Calculated properties

Calculations on the reaction NH2* + PhCOOH → C7H5O2* + NH3 (PhCOOH = benzoic acid) on a-Si3N4 with an areal density of 4.3 per nm² for NH2 and 4.3 per nm² for NH (1.16 nm² surface unit cell, gas-phase pressure of 10 Pa) with transition-state theory on rev-vdW-DF2//r2SCAN+rVV10 (remark: this method missed its lab check on sticking probabilities; its edge-sharing tetrahedra may be unusually reactive; one patch of a glass that a learned potential made; the slab has a lower form) yield an Ea(from adsorbed state, 250 °C) in the Arrhenius rate law of 0.94 eV, a decadic logarithm of the rate coefficient in s⁻¹ for reaction out of the adsorbed state at 250 °C of 3.8, a log10 of the reverse rate constant in s⁻¹ at 250 °C of 4.2 and a log10 of the reaction probability at 250 °C of -4.5.